First-principles data

Crystal  Space group  Method  λ_dip (reflectance) [nm]  R_min at the reflectivity dip [%]
monoclinic As2PSn2Sr2  C2/m, no. 12  r²SCAN+rVV10  670  34
ScNiRuSn  F-43m  r2SCAN  400  36
DyZnIn  P63/mmc  r2SCAN  490  41
hexagonal LaNiSb  P-6m2, no. 187  r2SCAN  440  34
Sc2HfNi3  Cmmm  r2SCAN  580  36
orthorhombic MgNi2Y  Amm2, no. 38  r2SCAN  460  51
trigonal Sb7Ti10  P-31m, no. 162  r2SCAN  400  39
ScPtZn3  Pm-3m  r2SCAN  420  37
cubic AgAuSb  F-43m, no. 216  r2SCAN  590  29
hexagonal NiRhTa  P63/mmc, no. 194  r2SCAN  610  45
Hf3VIr12  P4/mmm  r2SCAN  400  51
hexagonal ordered Mg0.5Zn4.5Ag  P6/mmm, no. 191  r2SCAN  660  76
tetragonal As3Au4Ba  P4/mmm, no. 123  r2SCAN  700  50
CaY2P  R-3m  r²SCAN+rVV10  440  24
tetragonal Ca4Pb3Tl  P4/mmm, no. 123  r2SCAN  430  32
tetragonal LaMn2O7Sr2  I4/mmm, no. 139  r²SCAN+U  510  10
tetragonal ordered LaCu2Ge1.5Si0.5  P-4m2, no. 115  r2SCAN  720  46
L21 MnNi2Sn  -  r2SCAN  480  34
La2IrCu  P4/mmm  r2SCAN  700  45
rhombohedral GaMgPt4Sc2  R-3m, no. 166  r2SCAN  400  30
tetragonal HfTiZnZr  P4mm, no. 99  r2SCAN  460  45
orthorhombic MnRh3V2  Cmmm, no. 65  r2SCAN  490  61
rhombohedral ErMo6Se8  R-3, no. 148  r2SCAN  400  41
orthorhombic GaLa2Rh2  Immm, no. 71  r2SCAN  550  46